At the transition-state theory on optB88-vdW//r²SCAN+rVV10 level, bis(ethylcyclopentadienyl)ruthenium adsorbed on a full inhibitor layer of butyltrihydroxysilane (bound by Si(nBu)(OH)3 → SiC4H11O3* + ½ H2; 5.6 per nm²) on pristine (100) surface of TiN (1.78 nm² cell) (remark: not checked against measurements; its electronic state is in doubt; with estimated vibrations) shows a log10 k_des (k_des in s⁻¹) for desorption of the intact molecule at 150 °C of 11.7 and a log10 k_des (k_des in s⁻¹) for desorption of the intact molecule at 250 °C of 13.0.
At the transition-state theory on optB88-vdW//r²SCAN+rVV10 level, tricarbonyl(trimethylenemethane)ruthenium adsorbed on a full inhibitor layer of benzenethiol (bound by PhSH → C6H5S* + ½ H2; 5.4 per nm²) on bare Cu(111) (1.48 nm² cell) (remark: not checked against measurements; with estimated vibrations) shows a log10 k_des (k_des in s⁻¹) for desorption of the intact molecule at 150 °C of 12.3.
According to transition-state theory on r²SCAN+rVV10, bis(ethylcyclopentadienyl)ruthenium adsorbed on a full inhibitor layer of 1-hexyne (bound by BuCCH → C6H9* + ½ H2; 6.3 per nm²) on bare Ru(0001) (1.57 nm² cell) (remark: not checked against measurements; with estimated vibrations) has a log10 k_des (k_des in s⁻¹) for desorption of the intact molecule at 150 °C of 12.5.
According to transition-state theory on r²SCAN+rVV10, H2O adsorbed on a full inhibitor layer of 3-hexyne (bound by hexyne → C6H9* + ½ H2; 3.4 per nm²) on bare W(110) (1.48 nm² cell) (remark: this method missed its lab check on layers' densities and losses) has a log10 k_des (k_des in s⁻¹) for desorption of the intact molecule at 150 °C of 12.6.
At the transition-state theory on optB88-vdW//r²SCAN+rVV10 level, tricarbonyl(trimethylenemethane)ruthenium adsorbed on a full inhibitor layer of bis(dimethylamino)dimethylsilane (bound by SiMe2(NMe2)2 → SiC6H17N2* + ½ H2; 2.0 per nm²) on bare molybdenum(110) (1.54 nm² cell) (remark: not checked against measurements; it binds more strongly between the inhibitors; with estimated vibrations) shows a log10 k_des (k_des in s⁻¹) for desorption of the intact molecule at 150 °C of 11.8 and a log10 k_des (k_des in s⁻¹) for desorption of the intact molecule at 250 °C of 12.9.
At the transition-state theory on optB88-vdW//r²SCAN+rVV10 level, HfCl4 adsorbed on a full inhibitor layer of acetylacetone (enol) (bound by Hacac → C5H7O2* + ½ H2; 2.7 per nm²) on bare cobalt(0001) (1.47 nm² cell) (remark: not checked against measurements; with estimated vibrations) shows a log10 k_des (k_des in s⁻¹) for desorption of the intact molecule at 150 °C of 11.9 and a log10 k_des (k_des in s⁻¹) for desorption of the intact molecule at 250 °C of 12.8.
At the transition-state theory on HSE06-D3(BJ)//r²SCAN+rVV10 level, dimethylbis(methylcyclopentadienyl)hafnium adsorbed on a full inhibitor layer of (dimethylamino)trimethylsilane (bound by SiMe3(NMe2) + H* → SiC3H9* + C2H7N; 2.8 per nm²) on amorphous SiO2 with 4.1 OH per nm² (1.45 nm² cell) (remark: not checked against measurements; one patch of a glass that a learned potential made; the slab has a lower form; with estimated vibrations) shows a log10 k_des (k_des in s⁻¹) for desorption of the intact molecule at 150 °C of 11.1 and a log10 k_des (k_des in s⁻¹) for desorption of the intact molecule at 250 °C of 12.5.
According to transition-state theory on rev-vdW-DF2//r²SCAN+rVV10, MoO2Cl2 adsorbed on a full inhibitor layer of (dimethylamino)trimethylsilane (bound by SiMe3(NMe2) + H* → SiC3H9* + C2H7N; 3.4 per nm²), less one molecule per cell, on amorphous TiO2 surface with an OH density of 4.1 nm⁻² (1.46 nm² cell) (remark: not checked against measurements; one patch of a glass that a learned potential made; with estimated vibrations) has a log10 k_des (k_des in s⁻¹) for desorption of the intact molecule at 250 °C of 12.4.
At the transition-state theory on HSE06-D3(BJ)//r²SCAN+rVV10 level, tetrakis(dimethylamido)hafnium adsorbed on a full inhibitor layer of trimethoxy(propyl)silane (bound by Si(nPr)(OMe)3 + H* → SiC5H13O2* + CH4O; 2.3 per nm²) on hydroxylated monoclinic ZrO2(-111), with 4.5 bridging OH per nm² (1.33 nm² cell) (remark: not checked against measurements; with estimated vibrations) shows a log10 k_des (k_des in s⁻¹) for desorption of the intact molecule at 150 °C of 11.4 and a log10 k_des (k_des in s⁻¹) for desorption of the intact molecule at 250 °C of 12.9.
According to transition-state theory on optB88-vdW//r²SCAN+rVV10, a full inhibitor layer of diethyl sulfide (bound by Et2S → Et2S*) on amorphous HfO2 with 6.7 OH per nm² (1.19 nm² cell, 2.5 molecules per nm²) (remark: r2SCAN+rVV10 missed its lab check on layers' densities and losses; one patch of a glass that a learned potential made; this layer may not form) has a log10 k_des (k_des in s⁻¹) for desorption of the intact molecule at 150 °C of 7.4, a log10 k_des (k_des in s⁻¹) for desorption of the intact molecule at 250 °C of 9.2, a log10 k_des (k_des in s⁻¹) for desorption of the intact molecule at 350 °C of 10.4 and a log10 k_des (k_des in s⁻¹) for desorption of the intact molecule at 450 °C of 11.3.
At the transition-state theory on ωB97M-V//r²SCAN+rVV10 level, tricarbonyl(2,3-dimethylbutadiene)ruthenium adsorbed on Si(100)-2×1:H, with a single H on every dimer atom (1.18 nm² cell) (remark: not checked against measurements) shows a log10 k_des (k_des in s⁻¹) for desorption of the intact molecule at 150 °C of 11.0 and a log10 k_des (k_des in s⁻¹) for desorption of the intact molecule at 250 °C of 12.4.
At the transition-state theory on HSE06-D3(BJ)//r²SCAN+rVV10 level, tetrakis(dimethylamido)hafnium adsorbed on a full inhibitor layer of bis(dimethylamino)dimethylsilane (bound by SiMe2(NMe2)2 + H* → SiC4H12N* + C2H7N; 1.8 per nm²) on amorphous Al2O3 surface with an OH density of 7.2 nm⁻² (1.11 nm² cell) (remark: not checked against measurements; one patch of a glass that a learned potential made; the slab has a lower form; with estimated vibrations) shows a log10 k_des (k_des in s⁻¹) for desorption of the intact molecule at 150 °C of 12.3.
At the transition-state theory on r²SCAN+rVV10 level, MoF6 adsorbed on amorphous MoO3 with 4.1 OH per nm² (a model of molybdenum's native oxide) (1.46 nm² cell) (remark: not checked against measurements; one patch of a glass that a learned potential made) shows a log10 k_des (k_des in s⁻¹) for desorption of the intact molecule at 150 °C of 12.7.
At the transition-state theory on ωB97M-V//r²SCAN+rVV10 level, butanethiol adsorbed on Ge(100)-2×1:H, with a single H on every dimer atom (1.28 nm² cell) (remark: not checked against measurements) shows a log10 k_des (k_des in s⁻¹) for desorption of the intact molecule at 150 °C of 12.0 and a log10 k_des (k_des in s⁻¹) for desorption of the intact molecule at 250 °C of 12.9.
According to transition-state theory on rev-vdW-DF2//r²SCAN+rVV10, H2 adsorbed on a full inhibitor layer of acetylacetone (enol) (bound by Hacac + NH2* → C5H7O2* + NH3; 3.4 per nm²) on amorphous Si3N4, surface groups: 4.3 NH2/nm² + 4.3 NH/nm² (1.16 nm² cell) (remark: r2SCAN+rVV10 missed its lab check on layers' densities and losses; one patch of a glass that a learned potential made; the slab has a lower form) has a log10 k_des (k_des in s⁻¹) for desorption of the intact molecule at 150 °C of 12.9, a log10 k_des (k_des in s⁻¹) for desorption of the intact molecule at 250 °C of 12.9, a log10 k_des (k_des in s⁻¹) for desorption of the intact molecule at 350 °C of 12.9 and a log10 k_des (k_des in s⁻¹) for desorption of the intact molecule at 450 °C of 12.8.
According to transition-state theory on rev-vdW-DF2//r²SCAN+rVV10, tetrakis(dimethylamido)hafnium adsorbed on a full inhibitor layer of butanethiol (bound by BuSH + OH* → C4H9S* + H2O; 3.1 per nm²), less one molecule per cell, on amorphous Ta2O5 surface with an OH density of 4.7 nm⁻² (1.27 nm² cell) (remark: not checked against measurements; one patch of a glass that a learned potential made; the slab has a lower form; with estimated vibrations) has a log10 k_des (k_des in s⁻¹) for desorption of the intact molecule at 150 °C of 11.5.
At the transition-state theory on r²SCAN+rVV10 level, tricarbonyl(trimethylenemethane)ruthenium adsorbed on a full inhibitor layer of 3-hexyne (bound by hexyne + H* → C6H11*; 2.8 per nm²) on Cu native-oxide surrogate, Cu2O(100) with 5.6 bridging OH per square nanometer (1.43 nm² cell) (remark: not checked against measurements; with estimated vibrations) shows a log10 k_des (k_des in s⁻¹) for desorption of the intact molecule at 150 °C of 12.6.
According to transition-state theory on HSE06-D3(BJ)//r²SCAN+rVV10, tetrakis(dimethylamido)hafnium adsorbed on a full inhibitor layer of (dimethylamino)trimethylsilane (bound by SiMe3(NMe2) + H* → SiC3H9* + C2H7N; 3.4 per nm²) on amorphous InGaZnO4 with 6.9 OH per nm² (1.16 nm² cell) (remark: not checked against measurements; one patch of a glass that a learned potential made; the slab has a lower form; with estimated vibrations) has a log10 k_des (k_des in s⁻¹) for desorption of the intact molecule at 150 °C of 12.3.
At the transition-state theory on r²SCAN+rVV10 level, HfCl4 adsorbed on a full inhibitor layer of acetylacetone (enol) (bound by Hacac → C5H7O2* + H*; 2.6 per nm²) on clean (001) surface of C54-TiSi2 (1.57 nm² cell) (remark: not checked against measurements; the slab has a lower form; with estimated vibrations) shows a log10 k_des (k_des in s⁻¹) for desorption of the intact molecule at 150 °C of 12.0.
According to transition-state theory on rev-vdW-DF2//r²SCAN+rVV10, MoO2Cl2 adsorbed on a full inhibitor layer of butanethiol (bound by BuSH → C4H9S* + ½ H2; 5.4 per nm²) on bare platinum(111) (1.67 nm² cell) (remark: not checked against measurements; with estimated vibrations) has a log10 k_des (k_des in s⁻¹) for desorption of the intact molecule at 250 °C of 12.9.